Simulation summary

At the HSE06, with r2SCAN's spin-orbit correction and a shift set by hand level, GeSiSe3 (C2/m) (wavelength: 940, thickness: 600, diameter: 5, bias: 1.2, gap: HSE06, bands: hse06, shift: -0.94) (remark: with an input set by hand) shows a calculated photodiode band gap of 0.60 eV.

According to HSE06, with r2SCAN's spin-orbit correction, HgIn₂O₄ (Fd3̄m, No. 227) (wavelength: 610, thickness: 2000, diameter: 50, bias: 3, gap: HSE06, bands: semilocal, hole mobility: 20) (remark: with an input set by hand) has a calculated photodiode band gap of 1.55 eV.

At the HSE06, with r2SCAN's spin-orbit correction level, BaZn₂O₃ (Immm, No. 71) shows a calculated photodiode band gap of 3.16 eV.

According to HSE06, with r2SCAN's spin-orbit correction, beta-magnesium molybdate has a calculated photodiode band gap of 5.20 eV.

According to HSE06, without spin-orbit coupling, Ca₂BeN₂ (I4/mmm, No. 139) (wavelength: 450, thickness: 1000, diameter: 30, bias: 2, gap: HSE06, bands: semilocal) has a calculated photodiode band gap of 2.02 eV.

According to HSE06, with r2SCAN's spin-orbit correction, Ag2InGaO4 (C2/m) (wavelength: 355, thickness: 2000, diameter: 80, bias: 5, gap: HSE06, bands: semilocal, hole mobility: 12) (remark: with an input set by hand) has a calculated photodiode band gap of 1.75 eV.

According to G0W0 from r2SCAN, with r2SCAN's spin-orbit correction, Ca2Ge3O8 (C2/m) (wavelength: 193, thickness: 2000, diameter: 80, bias: 5, gap: G0W0, bands: semilocal) has a calculated photodiode band gap of 5.89 eV.

According to HSE06, with r2SCAN's spin-orbit correction, Li₈GeO₆ (P6₃cm, No. 185) has a calculated photodiode band gap of 5.49 eV.

At the HSE06, with r2SCAN's spin-orbit correction level, barium tetragermanate-type BaSi₄O₉ (P321, No. 150) shows a calculated photodiode band gap of 6.46 eV.

At the HSE06, with r2SCAN's spin-orbit correction level, CdSiN2 (Pna21) shows a calculated photodiode band gap of 2.81 eV.

At the HSE06, with r2SCAN's spin-orbit correction level, rocksalt sodium bromide (wavelength: 193, thickness: 2000, diameter: 50, bias: 3, gap: HSE06, bands: semilocal, hole mobility: 20) (remark: with an input set by hand) shows a calculated photodiode band gap of 5.33 eV.

At the G0W0 from r2SCAN, without spin-orbit coupling level, α-hexaboron monoxide (wavelength: 248, thickness: 2000, diameter: 50, bias: 3, gap: G0W0, bands: semilocal) shows a calculated photodiode band gap of 3.20 eV.

At the HSE06, with r2SCAN's spin-orbit correction level, Ba₄BiSbO (I4mm, No. 107) shows a calculated photodiode band gap of 0.75 eV.

At the HSE06, with r2SCAN's spin-orbit correction level, Hg2ZnS3 (Cmc21) shows a calculated photodiode band gap of 1.23 eV.

According to HSE06, with r2SCAN's spin-orbit correction, CaSnO3 (Pnma) has a calculated photodiode band gap of 4.19 eV.

According to HSE06, with r2SCAN's spin-orbit correction, YAl₃Cl₁₂ (P3₁12, No. 151) has a calculated photodiode band gap of 5.55 eV.

At the HSE06, with r2SCAN's spin-orbit correction level, Na₂Pb(BO₃)₂ (R3̄, No. 148) shows a calculated photodiode band gap of 3.19 eV.

According to HSE06, with r2SCAN's spin-orbit correction, Sr₂Ca(BO₃)₂ (C2/c, No. 15) (wavelength: 213, thickness: 1000, diameter: 30, bias: 2, gap: HSE06, bands: semilocal) has a calculated photodiode band gap of 6.40 eV.

According to HSE06, with r2SCAN's spin-orbit correction, CuZn₂GaTe₄ (I4̄2m, No. 121) has a calculated photodiode band gap of 1.50 eV.

According to HSE06, with r2SCAN's spin-orbit correction, Ag2ZnSnTe4 (I-4) has a calculated photodiode band gap of 0.72 eV.

According to HSE06, with r2SCAN's spin-orbit correction, Zn₂GeS₄ (I4̄2m, No. 121) has a calculated photodiode band gap of 3.59 eV.

According to HSE06, with r2SCAN's spin-orbit correction, Ra₃Sr₃Sb₂N₂ (P6₃/mmc, No. 194) has a calculated photodiode band gap of 1.29 eV.

According to HSE06, with r2SCAN's spin-orbit correction, HfTeO5 (P21/c) (wavelength: 193, thickness: 2000, diameter: 80, bias: 5, gap: HSE06, bands: semilocal) has a calculated photodiode band gap of 4.16 eV.

According to HSE06, with r2SCAN's spin-orbit correction, GeS₂ (germanium disulphide) (I4̄2d, No. 122) has a calculated photodiode band gap of 3.70 eV.